(100)-oriented Zr2IrPtSi2 surface (No. 31), thickness t = 7.8 Å
functional: PBEsol
surface energy: 2.61 J/m²

(110)-oriented MgPt8 surface (No. 139), thickness t = 11.7 Å
functional: EAM (force field)
surface energy: 2.59 J/m²

(001)-oriented MgHf4N5 surface (No. 87), thickness t = 8.9 Å
functional: r²SCAN
surface energy: 1.60 J/m²

MgPb2S3 (Immm), (100) surface, 7.9 Å film
functional: MS1
remark: doubtful: it includes the strain energy of another functional's geometry
surface energy: 0.43 J/m²

MgLa4Cu (P4/mmm), (101) surface, 10.6 Å film
functional: r2SCAN+SOC
remark: doubtful: it includes the strain energy of another functional's geometry
surface energy: 0.84 J/m²

(100)-oriented ordered GaAs0.5Sb0.5 surface (No. 31), thickness t = 10.4 Å
functional: PET-MAD-S 1.6+D3(BJ) (machine-learned potential)
surface energy: 0.73 J/m²

(10-10)-oriented Ti6ZnTe2 surface (No. 189), thickness t = 6.1 Å
functional: PET-MAD-S 1.6 (machine-learned potential)
surface energy: 1.37 J/m²

(010)-oriented Ga3PAs2 surface (No. 9), thickness t = 5.9 Å
functional: HSE06
surface energy: 0.80 J/m²

(111)-oriented Nb2Ru6B surface (No. 225), thickness t = 18.2 Å
functional: HSE06
remark: doubtful: it includes the strain energy of another functional's geometry
surface energy: 3.00 J/m²

(100)-oriented Cs3AuGe4 surface (No. 59), thickness t = 17.8 Å
functional: r²SCAN
surface energy: 0.30 J/m²

(100)-oriented Au2Ag surface (No. 62), thickness t = 11.6 Å
functional: HISS
remark: doubtful: it includes the strain energy of another functional's geometry
surface energy: 1.07 J/m²

(001)-oriented TiVGe surface (No. 129), thickness t = 14.0 Å
functional: r2SCAN+rVV10
surface energy: 2.19 J/m²

(001)-oriented Ti3CuAl2 surface (No. 10), thickness t = 13.7 Å
functional: PBEsol
surface energy: 1.94 J/m²

ScSbO4 (P21/c), (001) surface, 10.5 Å film
functional: MACE-MPA-0 (machine-learned potential)
surface energy: 1.27 J/m²

OsRuP4 (P2/m), (110) surface, 5.0 Å film
functional: BLYP
remark: doubtful: it includes the strain energy of another functional's geometry
surface energy: 0.60 J/m²

(001)-oriented Nb2Ru surface (No. 139), thickness t = 19.1 Å
functional: PBEsol
surface energy: 3.34 J/m²